Computed values

DFT-r2SCAN gives Ge1 Li2 Mg1 O4 (space group Imma, No. 74) an atomic volume of 8.7 Å3/atom.
DFT-r2SCAN gives Ac2 O2 Te1 (space group P3̄m1, No. 164) an atomic volume of 25.1 Å3/atom.
r²SCAN+rVV10 predicts that Hf2 Ni1 Te2 (space group I4/mmm, No. 139) has a crystallographic density D_x of 9.93 g/cc, an atomisation energy per atom of 5.20 eV atom⁻¹ and a Fermi-level density of states of 0.552 per eV per atom.
DFT-r2SCAN gives Cr2 Ir1 N1 (space group P6₃/mmc, No. 194) a crystallographic density D_x of 11.46 g/cc, an atomisation energy per atom of 5.20 eV atom⁻¹ and a Fermi-level density of states of 0.70 per eV per atom.